First-principles data

PBEsol0 predicts that a neutral selenium vacancy (VSe) (site 4 of 4) in monoclinic ordered ZrS0.4Se1.6 in C2/m, #12 (30-atom cell) (remark: doubtful: the moment doesn't fit the electron count, so bands are partly filled on this k-mesh) has a calculated largest E_g near the Fermi energy of 0.638 eV, a calculated electronic gap between occupied and empty levels of 0.000 eV, a net spin magnetic moment per cell of 0.500 μ_B and a max. atomic spin moment m_s of 0.316 μ_B. DFT-PBEsol gives a substitutional boron impurity at the silicon site (BSi) in chalcopyrite ZnSiAs2 (1 in 8) a reflectivity R(λ = 589 nm) of 41.14 %, a refractive index n (λ = 589 nm) of 4.509, an extinction coefficient at 589 nm of 0.540, a refractive index n (λ = 193 nm) of 1.271 and an extinction coefficient at 193 nm of 2.575. BEEF-vdW predicts that the tetragonal MoCo8 (001) surface in I4/mmm, #139 (7.0 Å film) (remark: doubtful) has a total magnetic moment per atom of 1.13 Bohr magnetons per atom. DFT-PBEsol predicts that a thin (111)-oriented layer of ordered Mg2Si0.25Sn0.75 (about 12 Å thick) has a calculated E_g of 0.24 eV. rev-vdW-DF2 predicts that In substituting for Si in Sc3Zn4Si2 in P31m (1 in 6) has an electronic density of states near the Fermi level (within about 0.4 eV) of 0.356 states/eV per atom. TM gives rhombohedral TaV3Te8 in R-3m, #166 (remark: doubtful: it includes the strain energy of another functional's geometry) an E_f of -0.37 eV/atom. DFT-HSE06 predicts that the tetragonal MgPt5Pd2 (100) surface in I4/mmm, #139 (7.8 Å film) (remark: doubtful: it includes the strain energy of another functional's geometry) has a surface energy σ of 1.87 J/m^2. r²SCAN+D3(BJ)-ATM predicts that a neutral phosphorus vacancy (VP) (site 2 of 2) in rhombohedral B4P2AsSb in R3m, #160 (72-atom cell, from the pure elements) (remark: doubtful: it includes the strain energy of another functional's geometry) has an E_f of 5.80 eV.